Calculated properties

Within DFT-LDA, AgSnGaF6 in P312 (external pressure of 20 GPa) is found to have a calculated energy band gap of 1.92 eV.
Within HSE06 hybrid DFT, ordered MgS0.5Te0.5 in P3m1 is found to have a calculated energy band gap of 2.38 eV.
Within HSE06 hybrid DFT, Be2Zn in Fd-3m is found to have a calculated energy band gap of 0.00 eV.
Within DFT (PBEsol), hafnium nitride bromide (HfNBr) in P4/nmm is found to have a calculated energy band gap of 2.12 eV.
HfZnCuAl in F-43m was studied in HISS, where its calculated energy band gap equals 0.00 eV.
PbB2S4 in I422 was studied in WC, where its calculated energy band gap equals 2.47 eV.
ordered InP0.8As0.2 in R3m was studied in B1WC, where its calculated energy band gap equals 1.01 eV.
Within HSE06 hybrid DFT, PbSnSSe in R-3m ((0001)-plane biaxial strain: -3%, cell clamped out of plane) is found to have a calculated energy band gap of 0.00 eV.
TiNbGe2Si2 in C2 was studied in HSEsol, where its calculated energy band gap equals 0.00 eV.
La3Ni2 in Fmmm was studied in HSE06 hybrid DFT, where its calculated energy band gap equals 0.00 eV.
Within DFT-LDA, ordered Sc0.25Ga0.25Al0.5N in Pmm2 ((001) plane strained biaxially by +3%) is found to have a calculated energy band gap of 2.52 eV.
Cu2CdSiS4 in Pmn21 (external pressure of 2.5 GPa) was studied in HSE06 hybrid DFT, where its calculated energy band gap equals 2.45 eV. Measurements on Cu2CdSiS4 (orthorhombic, Pmn21) at ambient pressure find a band gap of 2.45 eV.